Cr2 O6 Y1 (P3̄1m, no. 162)
functional: r2SCAN
total magnetic moment per atom: 0.33 μB/atom

Al3 Mn2 Ni1 (110) (P4/mmm, no. 123), d_slab = 7.8 Å
functional: PBEsol
total magnetic moment per atom: 0.80 μB/atom

Ag2 Co1 Cu1 (112̄0) (R3m, no. 160), d_slab = 8.1 Å
functional: HSE06
total magnetic moment per atom: 0.50 μB/atom

Hf1 Se2 Te4 V1 Zr1 (P1, no. 1)
functional: HISS
total magnetic moment per atom: 0.21 μB/atom

I3 In1 Mn1 (001) (C2/m, no. 12), d_slab = 10.6 Å
functional: r2SCAN
remark: not the ground state
total magnetic moment per atom: 1.00 μB/atom

Pr1 Sn3, thin film exposing the (111) face, ~8 Å thick, outermost Sn replaced by Pb
functional: PBEsol
total magnetic moment per atom: 0.59 μB/atom

Fe3 Ga2, thin film exposing the (101̄1) face, ~8 Å thick, outermost Fe replaced by Ru
functional: PBEsol
total magnetic moment per atom: 0.97 μB/atom

Cr1 Ir2 Rh1 (100) (I4̄m2, no. 119), d_slab = 7.5 Å
functional: r2SCAN
total magnetic moment per atom: 0.60 μB/atom